Sr2Ti2As2OF2 (I4/mmm) was studied in DFT (r2SCAN), where its volume equals 17.8 Å³/atom.